Computed values

Formula	System	Method	Remark	Transition-state energy relative to the separated reactants [eV]
bare TiN(100)	reaction [C6H6O3P]* + Ru(tmm)(CO)3 → [C6H6O3P]Ru(tmm)(CO)2* + CO (Ru(tmm)(CO)3 = tricarbonyl(trimethylenemethane)ruthenium) at a full inhibitor layer of phenylphosphonic acid (bound by PhPO3H2 → PC6H6O3* + ½ H2; 4.5 per nm²), 1.78 nm² cell	rev-vdW-DF2//r²SCAN+rVV10	not checked against measurements; from a constrained structure, not a true saddle	5.49